Computed values

Compound & Case & Method & Remark & Result \\
\hline
GaP & vanadium-for-Ga substitution, most stable geometry for each charge state & HSE06 & not checked against measurements & trap level E$_{t}$ − E$_{v}$ (1-/0) 1.62 eV; pressure coefficient of the (0/-1) transition level relative to the valence band maximum 9 meV/GPa; pressure coefficient of the depth of the (0/-1) charge transition level below the conduction band edge -30 meV/GPa \\
AlN & $\mathrm{Sb_{N}}$ center, spin state with total moment 0 μB for defect charge 0 and 1 μB for defect charge -1 & HSE06 & - & trap level E$_{t}$ − E$_{v}$ (1-/0) 5.55 eV; trap depth E$_{c}$ − E$_{t}$ (1-/0) 0.04 eV \\
α-quartz SiO$_{2}$ & $\mathrm{V_{O}}$–$\mathrm{Zr_{Si}}$ pair, net magnetization 0 μB (q = +2), 1 μB (q = +1), metastable geometry for q = +1 & DD-r²SCAN & it has rearranged away from the named sites; one charge is never the lowest (negative U); an unsure charge correction & trap level E$_{t}$ − E$_{v}$ (1+/2+) 6.15 eV; trap depth E$_{c}$ − E$_{t}$ (1+/2+) 4.44 eV \\
monoclinic Ga$_{2}$O$_{3}$ & $\mathrm{V_{O}}$–$\mathrm{Ca_{Ga}}$ pair, O site with 3 Ga neighbours at a mean 1.91 Å and Ga site with 6 O neighbours at a mean 2.00 Å, magnetic moment 0 μ_B at q = +1 and 1 μ_B at q = 0 & HSE06 & one charge is never the lowest (negative U) & trap level E$_{t}$ − E$_{v}$ (0/1+) 3.49 eV; trap depth E$_{c}$ − E$_{t}$ (0/1+) 0.71 eV \\